Compound & Symmetry & Case & Method & Remark & Result \\
\hline
Ge9Si & I-4 & neutral H interstitial, 40-atom cell, Si-rich & r²SCAN+D3(BJ)-ATM & doubtful & formation energy 1.6 eV \\
CaHBr2 & P-1 & I substituting for Br (site 2 of 2), 1 in 16 & HSE06 & - & theoretical widest gap near the Fermi level 6.086 eV; theoretical gap between filled and empty levels 6.086 eV \\
TiNb2Ga4 & I4/mmm & - & PBEsol & - & formation energy -0.4 eV/atom \\
tetragonal Sc$_{2}$ZnAl$_{2}$ & #127 & - & LDA & doubtful & density of states within about 0.2 eV of the Fermi level 0.419 states/eV per atom \\
orthorhombic Co$_{2}$Pt$_{2}$NiAl$_{5}$ & #38 & - & r²SCAN & - & volume 13 Å³/atom \\
tetragonal TiMo$_{2}$ & #139 & - & PBEsol & - & density of states within about 0.4 eV of the Fermi level 0.863 states/eV per atom \\
Cu10Hg4AlGa & Cmmm & - & mBEEF & - & density of states within about 0.4 eV of the Fermi level 0.234 states/eV per atom \\
tetragonal La$_{3}$YGa$_{4}$ & #123 & neutral C interstitial defect, vs. pure elements, 32 atoms/cell & r²SCAN & - & formation energy 0.1 eV \\
Ca3TaO6 & R-3 & - & r²SCAN & - & density of states within about 0.4 eV of the Fermi level 0.961 states/eV per atom \\
cubic WFe$_{4}$Zn & #216 & Au-on-Fe substitution, substituted fraction x = 1/16 & r²SCAN & - & density of states within about 0.4 eV of the Fermi level 0.646 states/eV per atom; spin polarisation near the Fermi level 1.35 %; net spin moment of the cell 31.15 μB; largest spin moment on one atom 2.544 μB \\
triclinic CaSi$_{2}$O$_{5}$ & - & Bi-on-Si substitution (site 2 of 5), substituted fraction x = 1/8 & optB86b-vdW & - & theoretical widest gap near the Fermi level 4.192 eV; theoretical gap between filled and empty levels 0.129 eV \\
triclinic Sc$_{6}$Si$_{2}$Te$_{3}$Se & #2 & neutral vacant Te site (site 1 of 2), supercell size: 36 atoms & PBEsol & - & density of states within about 0.4 eV of the Fermi level 0.424 states/eV per atom \\
LaIrIn2 & Cmcm & (010) surface, 15.3 Å film & BEEF-vdW & doubtful: it includes the strain energy of another functional's geometry & surface energy 0.8 J/m2 \\
tetragonal Cd$_{5}$S$_{4}$Te(100) surface & #119 & 6.3 Å thin film & r²SCAN & - & surface energy 0.4 J/m2 \\
monoclinic Ge$_{3}$Si & #11 & neutral Ge-on-Si antisite, supercell size: 32 atoms & vdW-DF-cx & - & theoretical gap between filled and empty levels 0.020 eV \\
Co4PtAl5 & P4/mmm & - & r²SCAN & - & density of states within about 0.2 eV of the Fermi level 0.297 states/eV per atom; shear modulus (Hill average) 121.4 GPa; Young's modulus (Hill average) 303.0 GPa; elastic constant C11 374.3 GPa; elastic constant C12 87.64 GPa; elastic constant C13 146.3 GPa \\
hexagonal TiCuAl(11$\bar{2}$0) surface & #187 & 4.2 Å thin film & HSEsol & - & density of states within about 0.2 eV of the Fermi level 0.717 states/eV per atom \\
monoclinic Sc$_{4}$PSe$_{2}$S & #10 & - & PBEsol & - & density of states within about 0.4 eV of the Fermi level 0.444 states/eV per atom \\
orthorhombic In$_{4}$GaAl$_{2}$P$_{7}$ & #44 & neutral Ga-on-Al antisite (site 1 of 2), supercell size: 28 atoms & HSE06 & - & mean outward shift of the defect site's first shell of neighbours 0.006 Å; largest shift of a host atom 0.008 Å \\
trigonal HfNb$_{2}$VN$_{4}$ & #156 & neutral vacant N site (next to 3 Hf, 1 N and 3 V), supercell size: 32 atoms & HSE06 & - & density of states within about 0.4 eV of the Fermi level 0.251 states/eV per atom \\
cubic NbRhCo$_{4}$ & #216 & neutral H interstitial defect, supercell size: 24 atoms & PBEsol & - & largest shift of a host atom 0.149 Å \\
hexagonal ScRhAs(10$\bar{1}$0) surface & #189 & 5.7 Å thin film & HSE03 & - & work function 3.6 eV \\
2H-NbSe$_{2}$ & - & Te-on-Se substitution, substituted fraction x = 1/16 & HSE06+D3(BJ) & doubtful: the cells may differ in a second way, such as a distortion that only some of them made, so their differences needn't come from the stated change & density of states within about 0.4 eV of the Fermi level 0.489 states/eV per atom \\
rhombohedral LiAuH$_{2}$ & #166 & - & PET-OMat-S (machine-learned potential) & - & formation energy -0.3 eV/atom \\